First-principles data

| crystal | space group | system | experiment | theory | computed smallest direct gap [eV] |
|---|---|---|---|---|---|
| CaTeO₄ (calcium tellurate) | P2/c | - | - | r2SCAN+D3(BJ)-ATM | 2.741 |
| CuPO4 | I-4 | - | - | LAK | 1.078 |
| Hf₂TiGeO₈ | Cmmm | - | - | DD-PBE0 | 3.617 |
| Cd₂Hg₂ZnSe₅ | Cm | at the lattice parameters of Cd₂Hg₂ZnS₅ | - | HSE06 hybrid DFT | 1.137 |
| Y₂GeO₅ (yttrium oxyorthogermanate) | Cmc2₁ | (001) in-plane biaxial strain of +2%, no out-of-plane cell relaxation | - | HSE06 hybrid DFT | 4.013 |
| InAlP2 | R3m | +3% biaxial strain in the (11-20) plane, other dimensions held | Al0.5In0.5P (alloy, F-43m): smallest direct gap 2.61 eV (film, 6e+17 carriers per cm³, p-type cladding layer in laser structure, photoreflectance) | HSE06 hybrid DFT | 1.732 |
| SrB2PtO6 | R-3 | - | - | DFT (PBEsol) | 2.486 |
| B4P2AsSb | Amm2 | - | - | AM05 | 0.734 |